First-principles data

[r²SCAN] ordered Zr0.5Ti0.5O2, slab model of the (110) surface, film thickness ca. 7 Å, Miller indices {100} in the underlying tetragonal lattice, Se substitution at the outermost O positions: conduction band minimum below the vacuum level = 5.56 eV